Formula	Symmetry	Functional	Remark	Total energy with respect to the P3121 structure [meV per atom]
O2Ti (anatase)	-	PBE+U	-	-65.25
Se	C2/m, #12	LAK	doubtful: it includes the strain energy of another functional's geometry	303.9
alpha-quartz O2Si	-	PBE	-	0.00
low-cristobalite AlO4P	-	PW91	doubtful: it includes the strain energy of another functional's geometry	5.12